Calculated properties

Task: estimate the DFT-r2SCAN result for the point defect Bi_Ta in tantalum carbide (TaC) [Fm3̄m].
Answer: Bader charge of Bi 1.49 e, magnetic moment of Bi 0 μB, relaxation volume 10.2 Å³ and shortest Bi-C distance 2.33 Å

Task: estimate the harmonic transition-state theory on RPBE//rev-vdW-DF2 result for the reaction AlH3* + CuCl* → AlH3Cl* + Cu* on Al/Cu-terminated θ-CuAl2(101).
Answer: log10 of the forward rate constant in s⁻¹ (200 °C, per site at unit coverages) 9.6, log10 of the forward rate constant in s⁻¹ (300 °C, per site at unit coverages) 10.1, log10 of the forward rate constant in s⁻¹ (400 °C, per site at unit coverages) 10.5 and log10 of the backward rate constant in s⁻¹ (300 °C, per site at unit coverages) 10.3

Task: estimate the TASK on r2SCAN geometries result for Sn-substituted InAlP₂ (P-4m2, 3.12% of Al atoms replaced, dopant density 3.4×10²⁰ cm⁻³) (non-SOC calculation, ordered alloy host at its undoped r2SCAN lattice constants, periodic neutral impurity array) (remark: not checked against measurements).
Answer: theoretical mean energy of the majority-spin impurity band in the gap (above the valence band edge) 2.13 eV, theoretical bottom of the majority-spin impurity band in the gap (above the valence band edge) 1.95 eV, theoretical top of the majority-spin impurity band in the gap (above the valence band edge) 2.19 eV, filling of the majority-spin impurity band in the gap 98 %, share on Sn of the majority-spin impurity band in the gap 30 % and share on Sn's neighbors of the majority-spin impurity band in the gap 50 %

Q: What does TASK give for C on Si's site with added H near the interface of SiO2 on Si0.75Ge0.25(001) strained to Si (3.5 Å into the Si0.75Ge0.25 from interface 1) (remark: one site in one model; the same calculation in HSE06 missed its lab check)?
A: The transition level above valence band of Si0.75Ge0.25 (0/-1) is 0.42 eV.

Task: estimate the DFT-r2SCAN result for an O atom (bonded to 1 In and 3 Zn; 3.20 Å from the defect) at interstitial H (charge -1; as H on metal; nearest metals Zn at 1.6 Å, Zn at 2.4 Å, Zn at 2.4 Å, Zn at 2.7 Å and Zn at 3.2 Å) in amorphous oxide of In and Zn in the atomic ratio 1:3 (remark: such values missed their lab check; a learned potential made the glass; usually not the lowest form at this charge; includes a lasting rearrangement of the glass).
Answer: quadrupole coupling C_Q of ¹⁷O -1.42 MHz and field-gradient asymmetry η 0.14

Task: estimate the r2SCAN+rVV10 with HSE06 band edges result for the point defect La_Al in Al₄Sb₃As [P4̄3m] (ordered phase of the alloy) (remark: a charge may not be stable).
Answer: highest stable charge 1 e and lowest stable charge 0.00 e

Task: estimate the PW6B95-D3(BJ)//ωB97X-D3(BJ) result for the gas-phase formation of CH₃SiCl(CH₃)PH₂ and CH₄ from SiCl(CH₃)₃ and PH₃ by protonolysis (remark: the same calculation in ωB97M-V missed its lab check on activation energies).
Answer: activation enthalpy at 298 K (from separated reactants, singlet path) 262.2 kJ/mol

Task: estimate the rev-vdW-DF2 result for the bond-breaking step COOH* → CO₂* + hydrogen adatom on ruthenium (101̄5) with a preadsorbed CO density of 8.9 nm⁻² (1.35 nm² surface supercell) (remark: the layer rearranges into a higher form than its reference, and a lower one may exist; the search may have missed a lower arrangement of the layer).
Answer: O-H distance in the transition state (breaking bond) 1.37 Å, magnitude of the transition state's imaginary frequency (rigid slab) 1006 cm-1, net Bader charge on the adsorbate in the transition state -0.64 e and zero-point correction to the forward barrier -0.21 eV